Ca5MgIn4 (P4/mmm, No. 123)
functional: r²SCAN
imaginary part of the interband dielectric function at 0.5 eV: 52
imaginary part of the interband dielectric function at 0.75 eV: 25
imaginary part of the interband dielectric function at 1 eV: 17
imaginary part of the interband dielectric function at 1.25 eV: 17
imaginary part of the interband dielectric function at 1.5 eV: 16
imaginary part of the interband dielectric function at 2 eV: 12

Hf5Ga2Sb (I4/mcm, No. 140)
functional: r²SCAN
imaginary part of the interband dielectric function at 0.5 eV: 74
imaginary part of the interband dielectric function at 0.75 eV: 38
imaginary part of the interband dielectric function at 1 eV: 28
imaginary part of the interband dielectric function at 1.25 eV: 18
imaginary part of the interband dielectric function at 1.5 eV: 15
imaginary part of the interband dielectric function at 2 eV: 15

Sr2Rh2Sn (C2/c, No. 15)
functional: r²SCAN
imaginary part of the interband dielectric function at 0.5 eV: 36
imaginary part of the interband dielectric function at 0.75 eV: 30
imaginary part of the interband dielectric function at 1 eV: 26
imaginary part of the interband dielectric function at 1.25 eV: 24
imaginary part of the interband dielectric function at 1.5 eV: 22
imaginary part of the interband dielectric function at 2 eV: 18

Y3Sb2As (P-3m1, No. 164)
functional: r2SCAN+rVV10
imaginary part of the interband dielectric function at 0.5 eV: 3.8
imaginary part of the interband dielectric function at 0.75 eV: 1.7
imaginary part of the interband dielectric function at 1 eV: 8.5
imaginary part of the interband dielectric function at 1.25 eV: 14
imaginary part of the interband dielectric function at 1.5 eV: 12
imaginary part of the interband dielectric function at 2 eV: 12

Sc4Ru3Ir (I4/mmm, No. 139)
functional: r²SCAN
imaginary part of the interband dielectric function at 0.5 eV: 32
imaginary part of the interband dielectric function at 0.75 eV: 10
imaginary part of the interband dielectric function at 1 eV: 4.8
imaginary part of the interband dielectric function at 1.25 eV: 4.1
imaginary part of the interband dielectric function at 1.5 eV: 5.2
imaginary part of the interband dielectric function at 2 eV: 9.9

NiIr2 (I4/mmm, No. 139)
functional: r²SCAN
imaginary part of the interband dielectric function at 3 eV: 17
imaginary part of the interband dielectric function at 5 eV: 5.8

Cu3Au3Al2 (Pmmm, No. 47)
functional: r²SCAN
imaginary part of the interband dielectric function at 0.5 eV: 44
imaginary part of the interband dielectric function at 0.75 eV: 21
imaginary part of the interband dielectric function at 1 eV: 11
imaginary part of the interband dielectric function at 1.25 eV: 7.5
imaginary part of the interband dielectric function at 1.5 eV: 6.0
imaginary part of the interband dielectric function at 2 eV: 8.6

Co3Pt (I4/mmm, No. 139)
functional: r²SCAN
imaginary part of the interband dielectric function at 3 eV: 16
imaginary part of the interband dielectric function at 5 eV: 6.7